Simulation summary

Within r2SCAN-D4/SMD//B3LYP-D4, the MoO2(OH)-NHMoO2OH + HF/H3O⁺ reaction (aq, Mo–N cleavage, cluster model of oxidized Mo nitride surface) (pathway with the new ligand coordinating to the metal first, 3 additional explicit waters, preformed etchant complex at 1 mol/L) (remark: this method missed its lab check; the change with temperature is unreliable; the metal has fewer neighbors than in many solids, so may react far more easily than its film; the metal may hold too few waters; ωB97M-V's barriers on metals are below measured ones; forms with a further bridge, which can be much lower, were left out) is found to have a base-10 logarithm of the per-bond Eyring rate in s⁻¹ at 80 °C and a pre-associated etchant concentration of 1 mol L⁻¹ of 8.8.

The C-N pair (C_{Si}–N_{C}) in zinc-blende SiC (ground-state structure at each charge state q) was studied in r2SCAN meta-GGA (remark: not checked against measurements), where its relaxation volume (charge state +1, electron reservoir at the VBM) equals -8.8 Å3, its trace of the relaxation volume tensor for q = +1, EF at the CBM equals -9.2 Å3, its ∂E^f/∂ε_biax, (001) plane, tensile ε > 0, q = +1, EF = VBM equals 168 meV/%, its dE_f/dε for uniaxial stress ∥ [110] (ε > 0 in tension, q = +1, EF = E_VBM, min. over orientations) equals 15 meV/% and its max. dE_f/dε over orientations (uniaxial stress ∥ [110], tensile ε > 0, q = +1, EF = E_VBM) equals 163 meV/%.

Within HSE06 on r2SCAN+rVV10 geometries, the polar Pca2₁ phase of HfO2 with 6.25 cat.% La and compensating vacancies on 1.56% of O sites ((111) film, εxx = εyy = +3%, single SQS cell (Hf30La2O63), lowest unconstrained switching pathway found, 32 f.u. switched) is found to have a calculated energy band gap (at the transition state) of 4.72 eV.

Within r2SCAN+rVV10, a short-circuited V(001)/PbZr0.5Ti0.5O3(001)/V(001) capacitor with a tetragonal P4mm film (16 cation planes thick, ending in (Zr,Ti)O2 below and PbO above, ordered alloy, bcc V strained to fit the film, single domain, polarized toward the top interface, planes counted from the interface that the polarization points away from) (remark: not checked against measurements; the electrode is strained by up to 5.3%) is found to have a N(EF) in cation plane 7 of 8.3e-06 per eV per cation, a N(EF) in cation plane 8 of 4.9e-06 per eV per cation, a N(EF) in cation plane 9 of 2.5e-06 per eV per cation, a N(EF) in cation plane 10 of 3.9e-05 per eV per cation, a N(EF) in cation plane 11 of 3.6e-05 per eV per cation and a N(EF) in cation plane 12 of 0.00046 per eV per cation.

An O atom (bonded to 4 Hf at 2.12 to 2.21 Å; 2.6 Å from the defect's centre; 4.2 Å into the monoclinic HfO2(010) from the electrode's outer plane) at N on O's site (4.5 Å into the monoclinic HfO2(010) from the electrode's outer plane) in a stack of Mo(110)/monoclinic HfO2(010)/Mo(110) with an excess of 5.6 O atoms nm⁻² was studied in r2SCAN meta-GGA (remark: one small model of the interface), where its Bader partial charge q of oxygen (ground state) equals -1.38 e and its number of electrons gained by the core-ionized atom in bands within ~1 eV of EF equals 0.00.

4H-SiC (P63mc) doped with 7.6×10²⁰ cm⁻³ O (1.56% of the Si sublattice) (periodic array of neutral dopants, hexagonal site beside 4 C, at the undoped r2SCAN lattice, site symmetry m, no SOC) was studied in r2SCAN meta-GGA (remark: not checked against measurements; another form is close in energy, and other methods may prefer it), where its calculated mean position of the second-lowest minority-spin-channel impurity band within the gap with respect to the valence-band top equals 2.36 eV, its calculated energy of the bottom of the second-lowest minority-spin in-gap impurity band above the valence-band maximum equals 2.29 eV, its calculated E_top of the second-lowest minority-spin gap impurity band, referenced to EV equals 2.52 eV, its fractional occupancy of the second-lowest impurity band in the band gap, minority spin equals 0.0 %, its O weight of the second-lowest minority-spin in-gap impurity band equals 10 % and its share of the second-lowest minority-spin intragap impurity band carried by the host atoms adjacent to the O dopant equals 49 %.

Within r2SCAN+rVV10, wurtzite AlN with Ca on 8.33% of the cation sites and Ti on 8.33% of the cation sites ((0001) film at +3% biaxial strain, one quasi-random Al40Ca4Ti4N48 cell, uniform polarization reversal through the layered hexagonal structure) (remark: not checked against measurements) is found to have a polarization reversal barrier of 173.3 meV per formula unit, an energy difference between the reversed and initial states at fixed dopant positions of 15.1 meV per formula unit and a c-axis spontaneous polarization, half the polarization change on switching of 111.3 μC/cm².

Within rev-vdW-DF2, HCOO(ad) on an Ir(111) slab preloaded with 1.9 acac ligands per nm² (1.61 nm² cell, acac: acetylacetonate) is found to have a q_Bader(ads) of -0.52 e, an adsorption-induced work function change of -0.11 eV and a maximum harmonic vibrational wavenumber of the adsorbate of 2946 cm⁻¹.

Within rev-vdW-DF2//r2SCAN+rVV10, the reaction Ag(py)* + pyridine(g) → Ag(py)2* (py = pyridine) at a top Ag atom (originally bonded to 4 Cl) on AgCl(100) slab (periodic surface cell, 1.81 nm² in area) (remark: not checked against measurements; a state may be metastable; the whole slab distorted, so it may not be the real surface) is found to have a ΔE_rxn for the ligand-uptake step of -0.78 eV.

Within transition-state theory with Eckart tunneling on PW6B95-D3(BJ)//ωB97X-D3(BJ), the gas-phase protolysis NbH3Cp2 + HCOOH → NbH3(HCOO)Cp + CpH (remark: the same calculation in ωB97M-V missed its lab check on rates; part of the path wasn't followed, so the barrier may be higher) is found to have a log₁₀[k∞(100 °C)/(cm³ molec⁻¹ s⁻¹)] of -36.6, a log₁₀[k∞(200 °C)/(cm³ molec⁻¹ s⁻¹)] of -31.8, a log₁₀[k∞(300 °C)/(cm³ molec⁻¹ s⁻¹)] of -28.7 and a log₁₀[k∞(400 °C)/(cm³ molec⁻¹ s⁻¹)] of -26.4.

the aqueous oxidation of the Si-Si bond of SiF3-SiF3 (a cluster model of silicon) by peracetic acid (3 more waters included explicitly, 1 mol dm⁻³ etchant, oxidation proceeds stepwise) was studied in ωB97M-V/SMD//B3LYP-D4 (remark: this method missed its lab check; in ωB97M-V/SMD it lies below a neighboring minimum, so is no barrier from that side), where its ΔG(TS3, H transfer) vs. separated reactants at 25 °C equals -9.8 kJ mol⁻¹.

Within DD-PBE0 on r2SCAN+rVV10 geometries, a rutile cell of 16 TiO2 formula units in which 1 Zn and 1 W occupy Ti sites (lowest-energy arrangement found, fully relaxed cell, Fmm2) (remark: not checked against measurements) is found to have a calculated energy band gap of 3.10 eV.

Within rev-vdW-DF2, the reaction Ni(tmeda)Cl2* → Ni(tmeda)Cl* + Cl* on Ni/Si-terminated NiSi(111) precovered with 2.6 N(CH3)2 per nm² (1.54 nm² cell, tmeda: tetramethylethylenediamine) (remark: the barrier may be too high, as the path starts above the reactants' lowest state) is found to have a Ni-Cl bond length in the transition state (breaking bond) of 3.30 Å, a ν‡ (magnitude of the imaginary frequency, fixed slab) of 51 cm⁻¹, a net charge on the adsorbate at the saddle point (Bader partitioning) of -0.70 e and a ZPE(TS) − ZPE(reactant state) of -0.04 eV.

Within RPBE on r2SCAN geometries, Na on Pd's site in Pd2Si [P-62m] (the lowest of the inequivalent sites, rich limits set by the pure elements or spontaneous vacancies, ignoring other compounds) (remark: not checked against measurements) is found to have a heat of solution of bulk sodium at the Pd-rich limit of 0.98 eV and a heat of solution of bulk sodium at the Si-rich limit of -0.01 eV.

An In atom (neighbours O at 2.14, 2.15, 2.17, 2.21 and 2.21 Å; H at 1.87 Å; nearest metal Ga at 3.08 Å; 1.87 Å from the defect) at an O vacancy holding one H (charge +1; as H on metal; the missing O was bonded to 2 In and 1 Ga; nearest metals In at 1.9 Å, In at 2.1 Å, Ga at 2.7 Å, Ga at 3.1 Å and Ga at 3.4 Å) in amorphous InGaZnO_x (In/Ga/Zn molar ratio 3/2/1) was studied in HSE06 on r2SCAN geometries (remark: such values missed their lab check, which had only other elements; a learned potential made the glass; the sign means little, as η is near 1), where its ¹¹⁵In nuclear quadrupole coupling constant (C_Q) equals 125 MHz and its ηQ equals 0.94.

A Si atom (bonded to 2 O at 1.61 to 1.89 Å, 1 S at 2.06 Å and 1 Si at 2.35 Å; bonded to the added S; at the Si0.75Ge0.25/SiO2 interface at the channel's upper face) at a Si dangling bond (backed by one Ge, one O and one Si) with added S (charge +1; at the Si0.75Ge0.25/SiO2 interface at the channel's upper face) in a stack of HfO2/SiO2 on Si0.75Ge0.25(001) strained to Si was studied in r2SCAN ΔSCF on HSE06 geometries (remark: atoms' shifts narrowly missed their lab check; one small model of the interface; the alloy is an ordered stand-in; the defect has rebonded away from its first site; the frozen core made Si's shifts 12% too large in test molecules), where its Si 2p chemical shift relative to the same atom in the absence of the defect equals 1.78 eV.

SiH4(ads) → SiH3(ads) + H(ads) on Rh(111) with 1.3 nm⁻² of preadsorbed hexafluoroacetylacetonate (1.57 nm² cell, hfac: hexafluoroacetylacetonate) was studied in RPBE//rev-vdW-DF2 (remark: not checked against measurements; an adsorbed state may be short-lived; only a state on top of the layer, and a chemisorbed one may have been missed; it may split as it lands), where its reaction energy at infinite separation of the adsorbed species equals -2.05 eV.

Zr-site Tc in baddeleyite (ZrO2) (spin state with total moment 1 μB for defect charge -2 and 2 μB for defect charge -3) was studied in HSE06 hybrid DFT (remark: the spin is unsure; a lower electronic state was found; one charge is never the lowest (negative U); one vibration describes it poorly; such barriers missed their lab check, and real ones can be far lower), where its classical barrier for electron capture at charge state -2 (configuration-coordinate diagram) equals 0.81 eV.

Within PBE0-D3(BJ)//ωB97X-D3(BJ), the product complex of the gas-phase abstraction Sc(acac)3 + OH → Sc(CH3C(O)CHC(CH2)O)(acac)2 + H2O (doublet; acac: acetylacetonate) (remark: not checked against measurements) is found to have a H_rel (298 K, separated reactants as zero) of -129.5 kJ mol⁻¹.

Within r2SCAN+rVV10, a loss peak (mostly the O-H stretch of OH bonded to Si) in the infrared difference spectrum (after less before, reacting groups only, field normal to the surface, 20 cm-1 line width) of the step O-SiMe3* + HfCl4 → O-HfCl3* + SiMe3Cl (earlier: SiMe3(NMe2) binds at O-H and loses NMe2 as HNMe2) on α-cristobalite SiO2(101) surface with 4.9 single silanol groups per nm² (computational cell 1.6 nm² in area) (remark: such values missed their lab check in r2SCAN+rVV10; the product may have lower forms) is found to have a ν̃_harm of 3794 cm⁻¹.

the reaction Sc(MeCp)3* → Sc(MeCp)2* + (MeCp)* on Al/Sc-terminated Al3Sc(111) precovered with 15.3 Al per nm² (slab area 2.03 × 10⁻¹⁴ cm² per cell) was studied in optB88-vdW//rev-vdW-DF2 (remark: the same calculation in rev-vdW-DF2 missed its lab check on clean surfaces' barriers; the surface itself rearranges; the barrier may be too high, as the path starts above the reactants' lowest state; only an estimate, as no saddle converged), where its reaction barrier measured from the adsorbed reactant equals 1.27 eV.

Within ωB97M-V/SMD//B3LYP-D4, the aqueous GeH2F-SiH3 + OH⁻ reaction (Ge–Si cleavage, SiGe cluster model) (associative pathway, 3 additional explicit waters, etchant concentration 1 mol/L) (remark: this method missed its lab check) is found to have an E_elec(RC) rel. to isolated reactants of -24.2 kJ mol⁻¹, an Eel(INT1, adduct) − Eel(separated reactants) of -78.1 kJ mol⁻¹, an electronic energy of IM2 (bond cleaved, new group attached to the centre) with respect to the isolated reactants of 17.4 kJ mol⁻¹, an electronic energy of the third intermediate relative to the separated reactants, with the bond broken and a new group on the center of 12.9 kJ mol⁻¹, a ΔEel(TS4, H transfer) vs. separated reactants of 30.1 kJ mol⁻¹ and an electronic energy of the exit-channel complex relative to the separated-reactant asymptote of -91.9 kJ mol⁻¹.

Within PBEsol at r2SCAN's lattice, the Be-P pair (Be_{In}–P_{In}) in zinc-blende InP [F-43m] (charge +1, Cs symmetry, local vibrational mode: the highest of 14 found about its light atoms) (remark: further local modes may be missing; the cell may be too small) is found to have a harmonic vibrational frequency (64-site supercell, single k-point) of 500 cm⁻¹.

4H-SiC (P63mc) doped with oxygen to 1.3×10²¹ cm⁻³ (2.78% of the silicon sites) (periodic array of neutral dopants, hexagonal site beside 4 C, at the undoped r2SCAN lattice, site symmetry m, no SOC) was studied in TASK on r2SCAN geometries (remark: not checked against measurements; another form is close in energy, and other methods may prefer it), where its calculated ⟨EIB⟩ − EV of the lowest minority-spin gap impurity band equals 1.68 eV, its calculated EIB,bottom − EV for the lowest minority-spin impurity band in the gap equals 1.20 eV, its calculated lowest spin-minority gap impurity band, upper edge above the VBM equals 2.01 eV, its filling of the lowest minority-spin dopant-induced band in the energy gap equals 0.0 %, its PDOS weight on O of the lowest minority-spin in-gap impurity state equals 11 % and its weight of the lowest minority-spin in-gap impurity band on the atoms neighboring O equals 46 %.